Compound; Case; Functional; net spin magnetization summed over all Mg sites [electrons]; net spin magnetization summed over all Na sites [electrons]; net spin magnetization summed over all O sites [electrons]
B1 magnesium oxide; Na dopant on a Mg site complexed with the Mg vacancy (Na_Mg–V_Mg), q = 0, S = 3/2, approximate Cs symmetry; HSE06 hybrid DFT; -0.04; 0.00; 3.04